Computed values

| Compound | Space group | Case | Method | Remark | A_iso(⁶⁹Ga) [MHz] | Axial hyperfine coupling constant b of ⁶⁹Ga (with A∥ = a + 2b) [MHz] |
|---|---|---|---|---|---|---|
| wurtzite GaN | P63mc | interstitial Fe, charge +2, spin 2, about Cs symmetry, nucleus: Ga with 4 N at 1.93 to 1.99 Å, 3.91 Å from the atom with the most spin | HSE | the isotropic part lacks core polarization | 18.6 | 1.69 |